Calculated properties

Compound  Case  Theory  Remark  Eth (thermochemical, 0 K) [eV]
gas-phase dissociative ionization e⁻ + W(CO)5(NMe3) → W(CO)5⁺ + NMe3 + 2 e⁻  -  ωB97M-V//ωB97X-D3(BJ)  not checked against measurements; far from the other functionals  9.45
gas-phase DEA channel LaCl₃(thf) + e⁻ → LaCl₂(thf)⁻ (weakly bound fragment complex) + Cl  thf: tetrahydrofuran  PBE0-D3(BJ)//ωB97X-D3(BJ)  not checked against measurements  5.18
gas-phase dissociative electron attachment e⁻ + Al(OEt)3 → Al(OEt)2 + OEt⁻  -  CCSD(T)//ωB97X-D3(BJ)  not checked against measurements  3.32
gas-phase dissociative ionization e⁻ + YCl2(OtBu) → YCl2 + OtBu⁺ (rearranged) + 2 e⁻  -  r²SCAN-D4//ωB97X-D3(BJ)  not checked against measurements  10.92
the gas-phase dissociative ionization e⁻ + BMe2(OPh) → BMe2 + OPh⁺ + 2 e⁻  -  ωB97M-V//ωB97X-D3(BJ)  not checked against measurements  13.66
the gas-phase ion-pair formation e⁻ + W(O)Et4 → WEt4⁺ (rearranged) + O⁻ + e⁻  -  PBE0-D3(BJ)//ωB97X-D3(BJ)  not checked against measurements  10.92
the gas-phase dissociative electron attachment e⁻ + Cu(nacnac)(PF3) → Cu(nacnac) + PF3⁻  nacnac: N,N'-dimethyl-2,4-pentanediiminato  ωB97M-V//ωB97X-D3(BJ)  not checked against measurements  1.54
gas-phase dissociative electron attachment e⁻ + AsMe2(OiPr) → AsMe2 + OiPr⁻  -  r²SCAN-D4//ωB97X-D3(BJ)  not checked against measurements  1.25
gas-phase ion-pair formation e⁻ + MnCp(CO)2(N2) → MnCp(CO)(N2)⁻ + CO⁺ + e⁻  -  B2GP-PLYP-D3(BJ)//ωB97X-D3(BJ)  not checked against measurements; the double hybrid and the other functionals disagree  16.62
gas-phase dissociative electron attachment e⁻ + Sc(NH2)(OEt)2 → Sc(OEt)2⁻ + NH2  -  PBE0-D3(BJ)//ωB97X-D3(BJ)  not checked against measurements  3.53
gas-phase dissociative electron attachment e⁻ + La(NH2)(OEt)2 → La(OEt)2 + NH2⁻  -  CCSD(T)//ωB97X-D3(BJ)  not checked against measurements  3.09
gas-phase dissociative electron attachment e⁻ + MgCp(SiMe3) → MgCp⁻ + SiMe3  -  PBE0-D3(BJ)//ωB97X-D3(BJ)  not checked against measurements  1.45